Within r²SCAN+rVV10, a Cl atom (bonded to Zr of the surface) of reacted Cl2 (split into Cl (on Zr) and ClHO (with OH from the slab, on Zr)) on hydroxylated monoclinic ZrO2(-111), with 4.5 bridging OH per nm² (coverage 0.75 per nm²) (remark: other products may be lower) is found to have a bond length Cl-Zr (to the surface) of 2.58 Å and a height above the adsorbate-free surface's top heavy atom of 0.7 Å. Within ωB97M-V//ωB97X-D3(BJ), gaseous GaMe(hfac)⁻ (anion of: (hexafluoroacetylacetonato)(methyl)gallium) (remark: a ground state's spin is unsure) is found to have a ground-state spin multiplicity of 3.